Simulation summary

- Zn₂Ge₃Sn₃O₈ (P4mm): HSE06@PBE theoretical smallest direct gap 1.796 eV
- P4S5 (P21/m): r2SCAN+D3(BJ) lattice constant a 6.360 Å, lattice constant b 10.85 Å, lattice constant c 6.597 Å, density 2.305 g/cm³, mean distance to the nearest neighbour 2.107 Å, β of the conventional cell 115.9 °; vs experiment: density 2.26 g/cm³ (β, single crystal, X-ray density, X-ray diffraction)